First-principles data

Q: What does DFT (r2SCAN) give for P6 Rh7 Sc4 [Im$\bar{3}$m]?
A: The enthalpy of formation is -1.19 eV atom⁻¹.

Q: What does DFT (r2SCAN) give for In1 La3 Mg2 [P4/mmm]?
A: The enthalpy of formation is -0.29 eV atom⁻¹.

Task: estimate the r²SCAN+rVV10 result for At5 Ce4 Ru1 [C2/m].
Answer: enthalpy of formation -1.08 eV atom⁻¹

Q: What does DFT (r2SCAN) give for Ca5 Cu3 [I4/mcm]?
A: The enthalpy of formation is -0.06 eV atom⁻¹.

Task: estimate the r²SCAN+U result for Br9 Cs3 Pu2 Rb1 [C2/m].
Answer: enthalpy of formation -2.02 eV atom⁻¹

Q: What does r²SCAN+rVV10 give for C$_{11}$H$_{13}$BrN$_{2}$O [P2$_{1}$]?
A: The enthalpy of formation is -0.11 eV atom⁻¹.

Q: What does DFT (r2SCAN) give for GaAm3O6 [Cmc21]?
A: The enthalpy of formation is -2.96 eV atom⁻¹.

Q: What does r²SCAN+rVV10 give for C$_{20}$H$_{26}$CuN$_{4}$O$_{8}$ [P$\bar{1}$]?
A: The enthalpy of formation is -0.28 eV atom⁻¹.

Task: estimate the DFT (r2SCAN) result for La1 Y14 Zr1 [P4/mmm].
Answer: enthalpy of formation 0.08 eV atom⁻¹

Q: What does r²SCAN+U give for Ag1 Br6 Fr2 Pu1 [Fm$\bar{3}$m]?
A: The enthalpy of formation is -1.74 eV atom⁻¹.

Q: What does r²SCAN+rVV10 give for Cl4 Hg1 K1 Rb1 [P2$_{1}$/m]?
A: The enthalpy of formation is -1.67 eV atom⁻¹.

Task: estimate the r²SCAN+rVV10 result for C$_{16}$H$_{16}$CaO$_{5}$S [Cmc2$_{1}$].
Answer: enthalpy of formation -0.43 eV atom⁻¹